Simulation summary

- chromium titanium tantalum oxide (CrTiTaO6) [P42nm], gap: HSE06, wavelength: 193, thickness: 500: r2SCAN with independent particles and HSE06's gap α at λ = 193 nm 77.08 per μm, maximum theoretical power conversion efficiency (PCE) of a solar absorber layer 500 nm thick 0.3 %, IPA optical dielectric constant 5.16, Abbe number (νd) 21.9